compound & symmetry & system & functional & remark & surface energy [J/m2] \\
\hline
(111)-oriented CsCl-type AgLi surface & - & - & DFT-r2SCAN & - & 0.78 \\
(101)-oriented AlLa$_{2}$Sb$_{4}$ surface & #115 & - & r2SCAN+rVV10 & - & 0.87 \\
(010)-oriented Pb$_{8}$RuSn$_{7}$Te$_{16}$ surface & #8 & - & r2SCAN+rVV10 & perhaps lowered by a distortion & 0.41 \\
CaNb4O8 & Cm & (101) surface & DFT-r2SCAN & - & 0.87 \\